Simulation summary

- NaGaSi [P4/nmm, no. 129]: r²SCAN formation energy per atom -0.07 eV per atom
- C6H6F8O6 [C2/c], at 3 GPa: DD-r²SCANH theoretical direct gap E$_{g}$,dir 9.525 eV